Simulation summary

orthorhombic Al2CuIr in Cmme, no. 67, neutral Va(Cu) center, simulation box of 32 atoms / r2SCAN+SOC / density of states within about 0.4 eV of the Fermi energy: 0.078 states/eV per atom